DFT results

Cs4Pa3PuS12 [Im-3m]
functional: r2SCAN+rVV10
electron DOS mass mde: 8.7 m_0
effective density of states for electrons at T = 300 K: 6.4e+20 cm⁻³
E(next same-spin CB) − E(lowest CB): 0.00 eV
effective mass (holes): 0.75 m_0
hole density-of-states effective mass: 3.2 m_0
effective density of states in the valence band at 300 K: 1.4e+20 cm⁻³

BiAu3O6 [C2/m]
functional: r²SCAN
electron DOS mass mde: 1.0 m_0
effective density of states for electrons at T = 300 K: 2.6e+19 cm⁻³
spacing of the two lowest CBs: 0.90 eV
effective mass (holes): 1.4 m_0
hole density-of-states effective mass: 2.0 m_0
effective density of states in the valence band at 300 K: 6.9e+19 cm⁻³

Y2CS [R-3m]
functional: r²SCAN
electron DOS mass mde: 0.57 m_0
effective density of states for electrons at T = 300 K: 1.1e+19 cm⁻³
spacing of the two lowest CBs: 3.85 eV
effective mass (holes): 0.49 m_0
hole density-of-states effective mass: 0.84 m_0
effective density of states in the valence band at 300 K: 1.9e+19 cm⁻³

Rb3PbF7 [Cm]
functional: r²SCAN
electron DOS mass mde: 1.1 m_0
effective density of states for electrons at T = 300 K: 3.1e+19 cm⁻³
spacing of the two lowest CBs: 4.01 eV
effective mass (holes): 20 m_0
hole density-of-states effective mass: 18 m_0
effective density of states in the valence band at 300 K: 1.9e+21 cm⁻³

KTmTe2 [R-3m]
functional: r2SCAN+rVV10
electron DOS mass mde: 1.4 m_0
effective density of states for electrons at T = 300 K: 4e+19 cm⁻³
spacing of the two lowest CBs: 1.83 eV
effective mass (holes): 0.50 m_0
hole density-of-states effective mass: 1.0 m_0
effective density of states in the valence band at 300 K: 2.5e+19 cm⁻³

Li4NiNbO6 [C2]
functional: r2SCAN+U
electron DOS mass mde: 4.4 m_0
effective density of states for electrons at T = 300 K: 2.3e+20 cm⁻³
E(next same-spin CB) − E(lowest CB): 1.49 eV
effective mass (holes): 3.0 m_0
hole density-of-states effective mass: 3.6 m_0
effective density of states in the valence band at 300 K: 1.7e+20 cm⁻³

Na2BeGe2O6 [Fdd2]
functional: r²SCAN
electron DOS mass mde: 0.46 m_0
effective density of states for electrons at T = 300 K: 7.7e+18 cm⁻³
spacing of the two lowest CBs: 1.23 eV
effective mass (holes): 15 m_0
hole density-of-states effective mass: 7.2 m_0
effective density of states in the valence band at 300 K: 4.8e+20 cm⁻³

Sr6La2Al5Ta3O24 [R-3m]
functional: r²SCAN
electron DOS mass mde: 2.4 m_0
effective density of states for electrons at T = 300 K: 9.4e+19 cm⁻³
spacing of the two lowest CBs: 0.00 eV
effective mass (holes): 2.8 m_0
hole density-of-states effective mass: 3.2 m_0
effective density of states in the valence band at 300 K: 1.4e+20 cm⁻³

C18H22I2N2O7 [C2]
functional: r2SCAN+rVV10
electron DOS mass mde: 6.6 m_0
effective density of states for electrons at T = 300 K: 4.3e+20 cm⁻³
spacing of the two lowest CBs: 0.05 eV
effective mass (holes): 10 m_0
hole density-of-states effective mass: 11 m_0
effective density of states in the valence band at 300 K: 9.8e+20 cm⁻³

BiMgMnO6 [P-1]
functional: r²SCAN
electron DOS mass mde: 1.7 m_0
effective density of states for electrons at T = 300 K: 5.6e+19 cm⁻³
E(next same-spin CB) − E(lowest CB): 0.00 eV
energy distance to the bottom of the conduction band of opposite spin: 1.45 eV
effective mass (holes): 2.1 m_0
hole density-of-states effective mass: 1.6 m_0

BaPb2GeCl8 [P2/m]
functional: r2SCAN+rVV10
electron DOS mass mde: 3.8 m_0
effective density of states for electrons at T = 300 K: 1.8e+20 cm⁻³
spacing of the two lowest CBs: 0.07 eV
effective mass (holes): 3.7 m_0
hole density-of-states effective mass: 6.7 m_0
effective density of states in the valence band at 300 K: 4.3e+20 cm⁻³

Cs2KTlCl6 [Fm-3m]
functional: r2SCAN+rVV10
electron DOS mass mde: 0.61 m_0
effective density of states for electrons at T = 300 K: 1.2e+19 cm⁻³
spacing of the two lowest CBs: 3.33 eV
effective mass (holes): 3.5 m_0
hole density-of-states effective mass: 13 m_0
effective density of states in the valence band at 300 K: 1.2e+21 cm⁻³

Ca5SnSe6 [C2/m]
functional: r2SCAN+rVV10
electron DOS mass mde: 0.94 m_0
effective density of states for electrons at T = 300 K: 2.3e+19 cm⁻³
spacing of the two lowest CBs: 0.55 eV
effective mass (holes): 2.1 m_0
hole density-of-states effective mass: 3.8 m_0
effective density of states in the valence band at 300 K: 1.8e+20 cm⁻³

MnSeO4·H2O [C2/c]
functional: r2SCAN+U
electron DOS mass mde: 0.54 m_0
effective density of states for electrons at T = 300 K: 1e+19 cm⁻³
E(next same-spin CB) − E(lowest CB): 1.30 eV
effective mass (holes): 7.1 m_0
hole density-of-states effective mass: 5.4 m_0
effective density of states in the valence band at 300 K: 3.1e+20 cm⁻³

Sr2SnTe2S2 [P2_1/m]
functional: r2SCAN+rVV10
electron DOS mass mde: 0.58 m_0
effective density of states for electrons at T = 300 K: 1.1e+19 cm⁻³
spacing of the two lowest CBs: 0.41 eV
effective mass (holes): 0.54 m_0
hole density-of-states effective mass: 0.65 m_0
effective density of states in the valence band at 300 K: 1.3e+19 cm⁻³

KNaRuCl6 [P-31c]
functional: r2SCAN+rVV10
electron DOS mass mde: 11 m_0
effective density of states for electrons at T = 300 K: 8.8e+20 cm⁻³
E(next same-spin CB) − E(lowest CB): 0.00 eV
effective mass (holes): 26 m_0
hole density-of-states effective mass: 10 m_0
effective density of states in the valence band at 300 K: 7.9e+20 cm⁻³

K2Hg3Ge2Se8 [Aea2]
functional: r2SCAN+rVV10
electron DOS mass mde: 0.31 m_0
effective density of states for electrons at T = 300 K: 4.4e+18 cm⁻³
spacing of the two lowest CBs: 0.56 eV
effective mass (holes): 0.77 m_0
hole density-of-states effective mass: 0.73 m_0
effective density of states in the valence band at 300 K: 1.6e+19 cm⁻³

K2Mn2CrO6 [C2]
functional: r2SCAN+U
electron DOS mass mde: 6.1 m_0
effective density of states for electrons at T = 300 K: 3.8e+20 cm⁻³
E(next same-spin CB) − E(lowest CB): 0.35 eV
energy distance to the bottom of the conduction band of opposite spin: 0.14 eV
effective mass (holes): 5.4 m_0
hole density-of-states effective mass: 6.4 m_0

CdVSbO6 [P-31c]
functional: r²SCAN
electron DOS mass mde: 2.7 m_0
effective density of states for electrons at T = 300 K: 1.1e+20 cm⁻³
spacing of the two lowest CBs: 0.00 eV
effective mass (holes): 2.5 m_0
hole density-of-states effective mass: 5.8 m_0
effective density of states in the valence band at 300 K: 3.5e+20 cm⁻³

NbP2S8 [P-4n2]
functional: r²SCAN
electron DOS mass mde: 3.3 m_0
effective density of states for electrons at T = 300 K: 1.5e+20 cm⁻³
spacing of the two lowest CBs: 0.07 eV
effective mass (holes): 4.2 m_0
hole density-of-states effective mass: 6.4 m_0
effective density of states in the valence band at 300 K: 4e+20 cm⁻³

La2YIn3Te6 [C2/m]
functional: r2SCAN+rVV10
electron DOS mass mde: 1.9 m_0
effective density of states for electrons at T = 300 K: 6.6e+19 cm⁻³
spacing of the two lowest CBs: 0.16 eV
effective mass (holes): 0.21 m_0
hole density-of-states effective mass: 0.20 m_0
effective density of states in the valence band at 300 K: 2.3e+18 cm⁻³

Rb2Li2PuO4 [C2/m]
functional: r²SCAN
electron DOS mass mde: 19 m_0
effective density of states for electrons at T = 300 K: 2e+21 cm⁻³
E(next same-spin CB) − E(lowest CB): 0.00 eV
effective mass (holes): 27 m_0
hole density-of-states effective mass: 20 m_0
effective density of states in the valence band at 300 K: 2.2e+21 cm⁻³

C4H13Cl2N5O2 [C2/c]
functional: r2SCAN+rVV10
electron DOS mass mde: 11 m_0
effective density of states for electrons at T = 300 K: 9.1e+20 cm⁻³
spacing of the two lowest CBs: 0.00 eV
effective mass (holes): 5.5 m_0
hole density-of-states effective mass: 4.9 m_0
effective density of states in the valence band at 300 K: 2.7e+20 cm⁻³

AgSb(SO4)2 [R-3]
functional: r²SCAN
electron DOS mass mde: 0.67 m_0
effective density of states for electrons at T = 300 K: 1.4e+19 cm⁻³
spacing of the two lowest CBs: 0.78 eV
effective mass (holes): 4.2 m_0
hole density-of-states effective mass: 13 m_0
effective density of states in the valence band at 300 K: 1.2e+21 cm⁻³